DFT results

## Hf2Si2O5N2 (amorphous), reaction Si-O + H2 → Si-H + H-O of one molecule with one Si-O bond, at one 1.64 Å bond picked for a low transition state, with the attacked Si bonded to 3 O and 1 N, and the leaving O to 1 Si and 2 Hf at angles of 90° and 138° to the bond, at the transition state
r2SCAN+rVV10 results
remark: a learned potential made the glass; other bonds change too; the attacked bond doesn't fully break
imaginary frequency ωi of the unstable mode in an otherwise rigid glass: 871 1/cm
Si–O distance for the scissile bond (attacked to departing atom): 1.69 Å
interatomic distance from the attacked Si center to the attacking H of the reacting molecule: 2.55 Å
internuclear distance r between the attacking and transferred H atoms of the molecule: 1.26 Å
interatomic distance between the departing O and the migrating H: 1.12 Å

## carbon-bridged OSG (SiCOH) with bridging CH2:O = 1:3 (model Si32C16O48H32), reaction Si-C + CH3OH → Si-OCH3 + H-C of one molecule with one Si-C bond, at one 1.85 Å bond picked as typical, with the attacked Si bonded to 2 O and 2 C, and the leaving C to 2 H and 2 Si at angles of 109°, 109° and 110° to the bond, at the transition state
r2SCAN+rVV10 results
remark: the glass is a bond-switching model
imaginary frequency ωi of the unstable mode in an otherwise rigid glass: 859 1/cm
Si–C distance for the scissile bond (attacked to departing atom): 2.17 Å
Si–O distance (attacked atom to the molecule's O): 1.86 Å
distance between the O of the molecule and the transferred H: 1.34 Å
interatomic distance between the departing C and the migrating H: 1.28 Å